PBEsol run on Ga5AlAs5P (P3m1) finished: ΔHf = -0.33 eV per atom
HSE06@PBE run on trigonal Ga5AlAs6 (#157) finished: computed Eg^dir = 1.357 eV
PBEsol run on trigonal ordered Ge0.75Si0.25 (#156), (0001) in-plane biaxial strain of +1.2% finished: lattice strain perpendicular to the (0001) planes = -0.439 %
MACE-MPA-0 (machine-learned potential) run on cubic CsKSnCl6 (#216), uniaxially strained by -2.4% along [001], zero transverse strain finished: strain energy = 0.762 meV per atom, stress along the uniaxial loading direction (positive for tension) = -0.318 GPa
PBE run on monoclinic ordered Ge0.5Si2.5N4 (#6), +2% [010] uniaxial strain finished: length of lattice vector a = 7.689 Å, cell length b = 3.014 Å, unit cell dimension c = 7.712 Å, density ρ = 3.480 g cm⁻³, average nearest-neighbour interatomic distance = 1.752 Å, shortest Ge nearest-neighbour distance = 1.824 Å
PBEsol run on rhombohedral Bi2AlFeO6 (#146), +3% [0001] uniaxial strain (remark: not the ground state) finished: atomic volume = 12.0 Å³ per atom
MACE-MPA-0 (machine-learned potential) run on monoclinic ordered In0.5Al1.5O3 (#8) finished: Hill shear modulus = 56.93 GPa, modulus of elasticity (Hill average) = 152.5 GPa, νH = 0.339, vL (polycrystal) = 7.195 km s⁻¹, vt (polycrystal) = 3.551 km s⁻¹, Debye characteristic temperature from elastic data = 538.1 K
PBEsol run on cubic iron monoaluminide (#221), (110) in-plane biaxial strain of +2% (remark: doubtful) finished: lattice strain perpendicular to the (110) planes = -1.077 %